First-principles data

YPd4Al3 (R-3m) was studied in DFT (r2SCAN), where its permittivity at 633 nm (ε1) equals -13 and its permittivity at 633 nm (ε2) equals 9.6.
Ca4MgZnIn2 (R-3m) was studied in DFT (r2SCAN), where its permittivity at 633 nm (ε1) equals -0.33 and its permittivity at 633 nm (ε2) equals 15.
La3Rh2IrSn3 (P-62m) was studied in DFT (r2SCAN), where its permittivity at 633 nm (ε1) equals 7.4 and its permittivity at 633 nm (ε2) equals 18.
Sc2PtGa8 (P4/mmm) was studied in DFT (r2SCAN), where its permittivity at 633 nm (ε1) equals -4.5 and its permittivity at 633 nm (ε2) equals 28.
Within DFT (r2SCAN), L12 Mn3Ir (Pm-3m) is found to have a permittivity at 633 nm (ε1) of 4.3 and a permittivity at 633 nm (ε2) of 33.
CoIn3 (P42/mnm) was studied in DFT (r2SCAN), where its permittivity at 633 nm (ε1) equals 19 and its permittivity at 633 nm (ε2) equals 22.
Hf2ZrCo3 (Cmmm) was studied in DFT (r2SCAN), where its permittivity at 633 nm (ε1) equals 9.3 and its permittivity at 633 nm (ε2) equals 15.
Within DFT (r2SCAN), YbAu (Pnma) is found to have a permittivity at 633 nm (ε1) of -11 and a permittivity at 633 nm (ε2) of 12.
Within DFT (r2SCAN), Hf4RhAl (I422) is found to have a permittivity at 633 nm (ε1) of -7.8 and a permittivity at 633 nm (ε2) of 17.
NiCu (P-3m1) was studied in DFT (r2SCAN), where its permittivity at 633 nm (ε1) equals -12 and its permittivity at 633 nm (ε2) equals 20.
Within DFT (r2SCAN), La2CoAu (Amm2) is found to have a permittivity at 633 nm (ε1) of -6.7 and a permittivity at 633 nm (ε2) of 21.
Within r2SCAN+rVV10, La6As2Te3S (C2/m) is found to have a permittivity at 633 nm (ε1) of 4.3 and a permittivity at 633 nm (ε2) of 2.0.